r²SCAN+D3(BJ) run on hexagonal In₇VSe₈ (P-6m2, no. 187), pair in the close arrangement finished: minimum distance between the two vanadium atoms = 1.896 angstrom
r2SCAN meta-GGA run on tetragonal CuPdTiHf(1 1 0) surface (P4mm, no. 99), 6.8 Å slab finished: calculated E_gap = 0.0 eV
vdW-DF2 run on orthorhombic Ti₃GeC(1 1 0) surface (Cmcm, no. 63), 9.1 Å slab (remark: doubtful: it includes the strain energy of another functional's geometry) finished: surface formation energy = 2.0 J m⁻²
r2SCAN meta-GGA run on L12 Ni₃Cr (Pm-3m, no. 221) finished: electronic DOS in a window of about ±0.4 eV centered on the Fermi energy = 1.157 states/eV per atom, spin polarisation of the electronic states near the Fermi level = 64.61 %, highest spin magnetic moment among all atomic sites = 2.630 μ_B
r²SCAN+SOC run on LaYO3 (P-6m2), Ba substituting for La, 1 in 6 finished: energy of substitution = 4.4 eV
r2SCAN meta-GGA run on trigonal Co₈NbMg₃ (P3m1, no. 156), copper at the magnesium position (next to 12 Co, 3 Mg and 1 Nb), 1-in-9 replacement finished: electronic DOS in a window of about ±0.4 eV centered on the Fermi energy = 0.831 states/eV per atom, spin polarisation of the electronic states near the Fermi level = -49.10 %, total spin moment ms of the cell = 36.71 μ_B, highest spin magnetic moment among all atomic sites = 1.870 μ_B
HSE12 run on La8Rh5Co (I-4), Mn substituting for Rh (site 1 of 2), 1 in 10 (remark: doubtful: the cells may be in different spin or electronic states, so their differences needn't come from the stated change) finished: electronic DOS in a window of about ±0.4 eV centered on the Fermi energy = 0.527 states/eV per atom
PBEsol+SOC run on tetragonal Co₃Mn(1 0 0) surface (I4/mmm, no. 139), 3.5 Å slab finished: E_vac − EF = 4.4 eV
DFT (PBEsol) run on orthorhombic Si₈CGe₇ (Pmm2, no. 25), antimony at the silicon position (site 4 of 6), 1-in-16 replacement finished: energy of substitution = 0.7 eV
HSEsol run on tetragonal PtMoTiTa (I4/mmm, no. 139) finished: average volume per atom = 16 Å^3/atom
HSE06 hybrid DFT run on tetragonal NbRbFr₂Te₄ (I-42m, no. 121) finished: calculated E_gap = 1.9 eV
r2SCAN meta-GGA run on rhombohedral Ni₂PdCo(11-20) surface (R3m, no. 160), 5.1 Å slab finished: electronic DOS in a window of about ±0.2 eV centered on the Fermi energy = 0.816 states/eV per atom, spin polarisation of the electronic states near the Fermi level = -68.36 %, highest spin magnetic moment among all atomic sites = 2.181 μ_B
r2SCAN meta-GGA run on tetragonal Zn₄CuSc₅ (P4/mmm, no. 123), neutral scandium vacancy (site 3 of 3), 40-site supercell finished: avg. 1NN radial relaxation around the defect (+ outward, − inward) = -0.075 angstrom, largest host-atom relaxation distance = 0.816 angstrom
r2SCAN meta-GGA run on Ni2Al9 (P21/c), neutral Al vacancy (site 5 of 5), 44-atom cell, Al-rich finished: defect formation energy = 1.1 eV
HSE06 hybrid DFT run on rhombohedral InTi₃S₆(11-20) surface (R-3, no. 148), 11.6 Å slab finished: E_vac − EF = 5.1 eV
r2SCAN meta-GGA run on rhombohedral ZnCd₃STe₃(11-20) surface (R3m, no. 160), 8.8 Å slab finished: ionization energy = 5.7 eV
HSE06 hybrid DFT run on MgZn7S4Se4 (P1) finished: calculated maximum bandgap in the neighbourhood of the Fermi energy = 2.831 eV, calculated energy gap between occupied and unoccupied states = 2.831 eV
r²SCAN0 run on trigonal Ta₂Sr₅Sb₂O₁₅ (P3m1, no. 156) (remark: doubtful: it includes the strain energy of another functional's geometry) finished: formation energy referenced to the P-3m1 phases of Sr₅Ta₄O₁₅ and Sr₅Sb₄O₁₅ = -13.91 meV atom⁻¹
r²SCAN+D3(BJ) run on trigonal Al₂Mg₂Se₅ (P-3m1, no. 164), sheet, 2L finished: ionization energy = 5.1 eV
HSE06 hybrid DFT run on tetragonal CaBa₃(1 1 0) surface (P4/mmm, no. 123), 16.9 Å slab (remark: doubtful: it includes the strain energy of another functional's geometry) finished: surface formation energy = 0.3 J m⁻²
mBEEF run on orthorhombic SnPd₄Ca₂Ge₃ (C222, no. 21), gallium at the germanium position (4-fold site), 1-in-9 replacement (remark: doubtful: it includes the strain energy of another functional's geometry) finished: energy of substitution = -0.3 eV
r²SCAN+SOC run on rhombohedral Ga₂Ta₅C₃ (R-3m, no. 166) finished: electronic DOS in a window of about ±0.4 eV centered on the Fermi energy = 0.259 states/eV per atom
SOGGA11 run on orthorhombic Ga₁₃Mg₃ (Amm2, no. 38), aluminum at the gallium position (site 3 of 7), 1-in-26 replacement (remark: doubtful: it includes the strain energy of another functional's geometry) finished: energy of substitution = 0.1 eV
HSE06 hybrid DFT run on Ta5Sb4 (I4/m), (001) surface, 3.5 Å film finished: electronic DOS in a window of about ±0.2 eV centered on the Fermi energy = 0.777 states/eV per atom